Simulation summary

[scalar-relativistic PBE0] Fe–Tl pair (neutral atoms, isolated), lowest-energy state found, classical scattering from the repulsive branch, as a function of c.m. collision energy (remark: not checked against measurements): diffusion cross-section Q⁽¹⁾ at E = 100 eV = 4.76 Å², diffusion cross-section Q⁽¹⁾ at E = 300 eV = 2.96 Å², diffusion cross-section Q⁽¹⁾ at E = 1000 eV = 1.64 Å², diffusion cross-section Q⁽¹⁾ at E = 3000 eV = 0.909 Å²
[scalar-relativistic LDA] Zn–Nb pair (neutral atoms, isolated), lowest-energy state found, classical scattering from the repulsive branch, as a function of c.m. collision energy (remark: not checked against measurements): diffusion cross-section Q⁽¹⁾ at E = 100 eV = 4.06 Å², diffusion cross-section Q⁽¹⁾ at E = 300 eV = 2.52 Å², diffusion cross-section Q⁽¹⁾ at E = 1000 eV = 1.40 Å², diffusion cross-section Q⁽¹⁾ at E = 3000 eV = 0.753 Å²
[scalar-relativistic MP2] Al–Nb pair (neutral atoms, isolated), lowest-energy state found, classical scattering from the repulsive branch, as a function of c.m. collision energy (remark: not checked against measurements; less sure, as one determinant describes the pair poorly): diffusion cross-section Q⁽¹⁾ at E = 100 eV = 3.77 Å², diffusion cross-section Q⁽¹⁾ at E = 300 eV = 2.18 Å², diffusion cross-section Q⁽¹⁾ at E = 1000 eV = 1.04 Å², diffusion cross-section Q⁽¹⁾ at E = 3000 eV = 0.494 Å²
[scalar-relativistic PBE0] Ne–Pd pair (neutral atoms, isolated), lowest-energy state found, classical scattering from the repulsive branch, as a function of c.m. collision energy (remark: not checked against measurements): diffusion cross-section Q⁽¹⁾ at E = 100 eV = 3.18 Å², diffusion cross-section Q⁽¹⁾ at E = 300 eV = 1.88 Å², diffusion cross-section Q⁽¹⁾ at E = 1000 eV = 0.941 Å², diffusion cross-section Q⁽¹⁾ at E = 3000 eV = 0.443 Å²
[scalar-relativistic CCSD(T)] S–Ir pair (neutral atoms, isolated), lowest-energy state found, classical scattering from the repulsive branch, as a function of c.m. collision energy (remark: not checked against measurements): diffusion cross-section Q⁽¹⁾ at E = 100 eV = 3.95 Å², diffusion cross-section Q⁽¹⁾ at E = 300 eV = 2.55 Å², diffusion cross-section Q⁽¹⁾ at E = 1000 eV = 1.38 Å²
[scalar-relativistic LDA] C–Mg pair (neutral atoms, isolated), lowest-energy state found, classical scattering from the repulsive branch, as a function of c.m. collision energy (remark: not checked against measurements): diffusion cross-section Q⁽¹⁾ at E = 100 eV = 1.65 Å², diffusion cross-section Q⁽¹⁾ at E = 300 eV = 0.822 Å², diffusion cross-section Q⁽¹⁾ at E = 1000 eV = 0.336 Å², diffusion cross-section Q⁽¹⁾ at E = 3000 eV = 0.115 Å²
[scalar-relativistic LDA] an isolated pair of neutral Li and Br atoms, lowest electronic state found, classical scattering by the repulsive part of the potential, by centre-of-mass energy (remark: not checked against measurements): diffusion cross-section Q⁽¹⁾ at E = 100 eV = 1.85 Å², diffusion cross-section Q⁽¹⁾ at E = 300 eV = 0.932 Å², diffusion cross-section Q⁽¹⁾ at E = 1000 eV = 0.375 Å², diffusion cross-section Q⁽¹⁾ at E = 3000 eV = 0.138 Å²
[scalar-relativistic LDA] Se–Pd pair (neutral atoms, isolated), lowest-energy state found, classical scattering from the repulsive branch, as a function of c.m. collision energy (remark: not checked against measurements): diffusion cross-section Q⁽¹⁾ at E = 100 eV = 4.39 Å², diffusion cross-section Q⁽¹⁾ at E = 300 eV = 2.90 Å², diffusion cross-section Q⁽¹⁾ at E = 1000 eV = 1.60 Å², diffusion cross-section Q⁽¹⁾ at E = 3000 eV = 0.844 Å²
[scalar-relativistic ωB97M-V] Rh–W pair (neutral atoms, isolated), lowest-energy state found, classical scattering from the repulsive branch, as a function of c.m. collision energy (remark: not checked against measurements): diffusion cross-section Q⁽¹⁾ at E = 100 eV = 4.75 Å², diffusion cross-section Q⁽¹⁾ at E = 300 eV = 3.25 Å², diffusion cross-section Q⁽¹⁾ at E = 1000 eV = 1.95 Å², diffusion cross-section Q⁽¹⁾ at E = 3000 eV = 1.11 Å²
[scalar-relativistic ωB97M-V] Ti–Te pair (neutral atoms, isolated), lowest-energy state found, classical scattering from the repulsive branch, as a function of c.m. collision energy (remark: not checked against measurements): diffusion cross-section Q⁽¹⁾ at E = 100 eV = 4.78 Å², diffusion cross-section Q⁽¹⁾ at E = 300 eV = 2.89 Å², diffusion cross-section Q⁽¹⁾ at E = 1000 eV = 1.47 Å², diffusion cross-section Q⁽¹⁾ at E = 3000 eV = 0.750 Å²
[scalar-relativistic ωB97M-V] an isolated pair of neutral Sn and Os atoms, lowest electronic state found, classical scattering by the repulsive part of the potential, by centre-of-mass energy (remark: not checked against measurements): diffusion cross-section Q⁽¹⁾ at E = 100 eV = 5.59 Å², diffusion cross-section Q⁽¹⁾ at E = 300 eV = 3.65 Å², diffusion cross-section Q⁽¹⁾ at E = 1000 eV = 2.11 Å², diffusion cross-section Q⁽¹⁾ at E = 3000 eV = 1.19 Å²
[scalar-relativistic r2SCAN] an isolated pair of neutral N and Cl atoms, lowest electronic state found, classical scattering by the repulsive part of the potential, by centre-of-mass energy (remark: not checked against measurements): diffusion cross-section Q⁽¹⁾ at E = 100 eV = 2.01 Å², diffusion cross-section Q⁽¹⁾ at E = 300 eV = 1.14 Å², diffusion cross-section Q⁽¹⁾ at E = 1000 eV = 0.464 Å², diffusion cross-section Q⁽¹⁾ at E = 3000 eV = 0.182 Å²
[scalar-relativistic LDA] an isolated pair of neutral Al and Cr atoms, lowest electronic state found, classical scattering by the repulsive part of the potential, by centre-of-mass energy (remark: not checked against measurements): diffusion cross-section Q⁽¹⁾ at E = 100 eV = 2.99 Å², diffusion cross-section Q⁽¹⁾ at E = 300 eV = 1.72 Å², diffusion cross-section Q⁽¹⁾ at E = 1000 eV = 0.777 Å², diffusion cross-section Q⁽¹⁾ at E = 3000 eV = 0.352 Å²
[scalar-relativistic PBE0] an isolated pair of neutral O and Mo atoms, lowest electronic state found, classical scattering by the repulsive part of the potential, by centre-of-mass energy (remark: not checked against measurements): diffusion cross-section Q⁽¹⁾ at E = 100 eV = 2.48 Å², diffusion cross-section Q⁽¹⁾ at E = 300 eV = 1.57 Å², diffusion cross-section Q⁽¹⁾ at E = 1000 eV = 0.796 Å², diffusion cross-section Q⁽¹⁾ at E = 3000 eV = 0.359 Å²
[scalar-relativistic r2SCAN] an isolated pair of neutral La and Ir atoms, lowest electronic state found, classical scattering by the repulsive part of the potential, by centre-of-mass energy (remark: not checked against measurements): diffusion cross-section Q⁽¹⁾ at E = 100 eV = 5.35 Å², diffusion cross-section Q⁽¹⁾ at E = 300 eV = 3.71 Å², diffusion cross-section Q⁽¹⁾ at E = 1000 eV = 2.23 Å², diffusion cross-section Q⁽¹⁾ at E = 3000 eV = 1.27 Å²
[scalar-relativistic ωB97M-V] an isolated pair of neutral Ni and Mo atoms, lowest electronic state found, classical scattering by the repulsive part of the potential, by centre-of-mass energy (remark: not checked against measurements): diffusion cross-section Q⁽¹⁾ at E = 100 eV = 3.70 Å², diffusion cross-section Q⁽¹⁾ at E = 300 eV = 2.38 Å², diffusion cross-section Q⁽¹⁾ at E = 1000 eV = 1.37 Å², diffusion cross-section Q⁽¹⁾ at E = 3000 eV = 0.737 Å²
[scalar-relativistic MP2] Si–P pair (neutral atoms, isolated), lowest-energy state found, classical scattering from the repulsive branch, as a function of c.m. collision energy (remark: not checked against measurements): diffusion cross-section Q⁽¹⁾ at E = 100 eV = 2.88 Å², diffusion cross-section Q⁽¹⁾ at E = 300 eV = 1.52 Å², diffusion cross-section Q⁽¹⁾ at E = 1000 eV = 0.702 Å², diffusion cross-section Q⁽¹⁾ at E = 3000 eV = 0.282 Å²
[scalar-relativistic CCSD(T)] Si–Kr pair (neutral atoms, isolated), lowest-energy state found, classical scattering from the repulsive branch, as a function of c.m. collision energy (remark: not checked against measurements): diffusion cross-section Q⁽¹⁾ at E = 100 eV = 3.93 Å², diffusion cross-section Q⁽¹⁾ at E = 300 eV = 2.16 Å², diffusion cross-section Q⁽¹⁾ at E = 1000 eV = 1.04 Å², diffusion cross-section Q⁽¹⁾ at E = 3000 eV = 0.481 Å²
[scalar-relativistic LDA] Co–Lu pair (neutral atoms, isolated), lowest-energy state found, classical scattering from the repulsive branch, as a function of c.m. collision energy (remark: not checked against measurements): diffusion cross-section Q⁽¹⁾ at E = 100 eV = 3.76 Å², diffusion cross-section Q⁽¹⁾ at E = 300 eV = 2.53 Å², diffusion cross-section Q⁽¹⁾ at E = 1000 eV = 1.50 Å², diffusion cross-section Q⁽¹⁾ at E = 3000 eV = 0.842 Å²
[scalar-relativistic PBE0] Cl–Zn pair (neutral atoms, isolated), lowest-energy state found, classical scattering from the repulsive branch, as a function of c.m. collision energy (remark: not checked against measurements): diffusion cross-section Q⁽¹⁾ at E = 100 eV = 3.19 Å², diffusion cross-section Q⁽¹⁾ at E = 300 eV = 1.87 Å², diffusion cross-section Q⁽¹⁾ at E = 1000 eV = 0.985 Å², diffusion cross-section Q⁽¹⁾ at E = 3000 eV = 0.470 Å²
[scalar-relativistic CCSD(T)] Be–Cl pair (neutral atoms, isolated), lowest-energy state found, classical scattering from the repulsive branch, as a function of c.m. collision energy (remark: not checked against measurements): diffusion cross-section Q⁽¹⁾ at E = 100 eV = 1.82 Å², diffusion cross-section Q⁽¹⁾ at E = 300 eV = 0.840 Å², diffusion cross-section Q⁽¹⁾ at E = 1000 eV = 0.326 Å², diffusion cross-section Q⁽¹⁾ at E = 3000 eV = 0.111 Å²
[scalar-relativistic CCSD(T)] Zr–Hg pair (neutral atoms, isolated), lowest-energy state found, classical scattering from the repulsive branch, as a function of c.m. collision energy (remark: not checked against measurements): diffusion cross-section Q⁽¹⁾ at E = 100 eV = 5.45 Å²
[scalar-relativistic MP2] an isolated pair of neutral Cd and Te atoms, lowest electronic state found, classical scattering by the repulsive part of the potential, by centre-of-mass energy (remark: not checked against measurements): diffusion cross-section Q⁽¹⁾ at E = 100 eV = 5.40 Å²
[scalar-relativistic PBE0] Fe–Ge pair (neutral atoms, isolated), lowest-energy state found, classical scattering from the repulsive branch, as a function of c.m. collision energy (remark: not checked against measurements): diffusion cross-section Q⁽¹⁾ at E = 100 eV = 3.60 Å², diffusion cross-section Q⁽¹⁾ at E = 300 eV = 2.25 Å², diffusion cross-section Q⁽¹⁾ at E = 1000 eV = 1.17 Å², diffusion cross-section Q⁽¹⁾ at E = 3000 eV = 0.594 Å²